TiCl2(a) → TiCl(a) + Cl(a) on TiN(100)-N/Ti | r²SCAN+rVV10//rev-vdW-DF2 (remark: this method puts whole depositions too far uphill) | ΔrE for separately adsorbed species 1.35 eV
Ru (0001), bare, reaction [I]* + HfCl4 → Cl* + [I]HfCl3 at a full inhibitor layer of iodoethane (bound by EtI → C2H4* + I* + ½ H2; 2.5 per nm²), cell footprint 1.57 nm² | rev-vdW-DF2//r²SCAN+rVV10 (remark: not checked against measurements) | overall reaction energy, separated reactants to separated products 1.34 eV
amorphous HfO2, reaction Hf-O + H2O → Hf-OH + H-O of one molecule with one Hf-O bond, at one 2.21 Å bond picked as typical, with the attacked Hf bonded to 6 O, and the leaving O to 4 Hf at angles of 92°, 97° and 121° to the bond | r²SCAN+rVV10 (remark: this method missed its lab check on reaction energies; a learned potential made the glass; other bonds change too; the search is unsure in glasses with a metal) | energy of reaction from the separated gas molecule and glass, negative when energetically favored 1.01 eV
transfer of CH3CH(CH3)O from adsorbed Al(CH3CH(CH3)O)I to the Al-terminated Al3Ti(110) surface leaving adsorbed AlI | rev-vdW-DF2 (remark: this method puts whole depositions too far uphill) | ΔrE for separately adsorbed species 0.53 eV
dissociation of MoOCl* into MoCl* and O* on Si-terminated hexagonal MoSi2(10-11) | r²SCAN+rVV10//rev-vdW-DF2 (remark: this method puts whole depositions too far uphill) | ΔrE for separately adsorbed species -0.23 eV
amorphous SiO2 with 4.1 OH per nm², reaction O-H* + SiH3(NSi2H6) → O-SiH2(NSi2H6)* + H2, 1.45 nm² cell | ωB97M-V//r²SCAN+rVV10 (remark: not checked against measurements; one patch of a glass that a learned potential made; the slab has a lower form) | final-state energy with products adsorbed, relative to reactants at infinite separation -1.43 eV | overall reaction energy, separated reactants to separated products -1.37 eV | energy cost of desorbing the volatile by-product 0.06 eV
H-transfer step from adsorbed BHCl to the W(110) surface, BHCl* → BCl* + H* | optB88-vdW//rev-vdW-DF2 (remark: not checked against measurements) | ΔrE for separately adsorbed species -0.22 eV
H-transfer step from adsorbed CH3C(CH)O to the Mo(321) surface, CH3C(CH)O* → CH3C(C)O* + H* | optB88-vdW//rev-vdW-DF2 (remark: not checked against measurements) | ΔrE for separately adsorbed species -0.67 eV
bare Cu(111), reaction Hf(NMe2)4 → C8H23HfN4* + H* (by C-H scission; Hf(NMe2)4 = tetrakis(dimethylamido)hafnium) at a full inhibitor layer of thiophene (bound by thiophene → C4H3S* + ½ H2; 4.7 per nm²), 1.48 nm² cell | optB88-vdW//r²SCAN+rVV10 (remark: not checked against measurements; a product has no bond to the surface, and might desorb; the inhibitors move aside, over an unknown barrier) | final-state energy with products adsorbed, relative to reactants at infinite separation 0.63 eV
a-Al2O3 slab with 7.2 surface OH per nm², reaction [C2H3O2]* + AlMe3 → Me* + [C2H3O2]AlMe2* (AlMe3 = trimethylaluminium) at a full inhibitor layer of acetic acid (bound by AcOH + OH* → C2H3O2* + H2O; 5.4 per nm²), cell footprint 1.11 nm² | r²SCAN+rVV10 (remark: not checked against measurements; one patch of a glass that a learned potential made; the reference layer relaxed to a lower form; the slab has a lower form) | final-state energy with products adsorbed, relative to reactants at infinite separation 0.17 eV
decomposition of surface-bound H2 to 2 surface-bound hydrogen atoms on Rh(111) already carrying 9.9 O per nm², 1.01 nm² of surface per periodic cell | optB88-vdW//rev-vdW-DF2 (remark: not checked against measurements; the search may have missed a lower arrangement of the layer) | ΔrE for separately adsorbed species 0.15 eV
reaction SiCl* → Cl* + Si* on Sc/Si-terminated ScSi(010) (axes c < a < b) | r²SCAN+rVV10//rev-vdW-DF2 (remark: not checked against measurements; a bond is so stretched that an adsorbate may be little more than its pieces; the program warned about an electronic state) | ΔrE for separately adsorbed species -1.39 eV
Pt (111), bare, reaction HfCp2Cl2 → Hf(C5H5)Cl2* + C5H5* (HfCp2Cl2 = dichlorobis(cyclopentadienyl)hafnium), cell footprint 1.07 nm² | RPBE//r²SCAN+rVV10 (remark: not checked against measurements; its electronic state is in doubt) | final-state energy with products adsorbed, relative to reactants at infinite separation -0.37 eV
reaction SiCl2CH3* → SiClCH3* + Cl* on Si-terminated ZrSi2(021) (axes c < a < b) | optB88-vdW//rev-vdW-DF2 (remark: not checked against measurements) | ΔrE for separately adsorbed species -0.47 eV
cyclo[CH(SiH2)CHCHCHCH]* -> (Cp)* + SiH2* on Si-terminated CoSi2(111) | r²SCAN+rVV10//rev-vdW-DF2 (remark: not checked against measurements) | ΔrE for separately adsorbed species -0.23 eV
reaction SiH2Cl2* → SiH2Cl* + Cl* on Ni/Si-terminated NiSi(111) precovered with 1.9 acac per nm², 1.54 nm² cell, acac: acetylacetonate | optB88-vdW//rev-vdW-DF2 (remark: not checked against measurements) | ΔrE for separately adsorbed species -1.07 eV
reaction SiN(CH3)2* → N(CH3)2* + Si* on Ru/Si-terminated CsCl-type RuSi(110) | r²SCAN+rVV10//rev-vdW-DF2 (remark: not checked against measurements) | ΔrE for separately adsorbed species 1.25 eV
CHNH(a) → CNH(a) + H(a) on NiAl(110)-Al/Ni | optB88-vdW//rev-vdW-DF2 (remark: not checked against measurements) | ΔrE for separately adsorbed species 0.29 eV
breakdown of CCHCHCC already adsorbed on Al/Co-terminated CoAl(110) into CHCHCC* and adsorbed C | optB88-vdW//rev-vdW-DF2 (remark: not checked against measurements) | ΔrE for separately adsorbed species 0.72 eV
Al(CH3)2BrCl* + ScBr2* → Al(CH3)BrCl* + Sc(CH3)Br2* on Al3Sc(111) (Al/Sc termination) | r²SCAN+rVV10//rev-vdW-DF2 (remark: this method puts whole depositions too far uphill) | ΔrE for separately adsorbed species -0.54 eV
the reaction Ti(N(CH3)2)Cl* → Ti(N(CH3)2)* + Cl* on Si-terminated C54-TiSi2(111) | r²SCAN+rVV10//rev-vdW-DF2 (remark: this method puts whole depositions too far uphill) | ΔrE for separately adsorbed species 0.70 eV
splitting of surface-bound Ta(HBr)NBr into surface-bound TaNBr and HBr on the nitrogen-terminated (10-11) face of the epsilon phase of TaN | rev-vdW-DF2 (remark: this method puts whole depositions too far uphill) | ΔrE for separately adsorbed species -0.37 eV
the reaction CF2O* → CFO* + F* on Ir(111) | optB88-vdW//rev-vdW-DF2 (remark: not checked against measurements) | ΔrE for separately adsorbed species -0.61 eV
Co (0001), bare, reaction Mo(MeCp)(CO)2(NO) → O* + C8H7MoNO2* (Mo(MeCp)(CO)2(NO) = dicarbonyl(methylcyclopentadienyl)(nitrosyl)molybdenum), cell footprint 0.84 nm² | rev-vdW-DF2//r²SCAN+rVV10 (remark: not checked against measurements; other bonds change too) | ΔEr for forming the adsorbed products from the non-interacting reactants, with the surface annealed -5.20 eV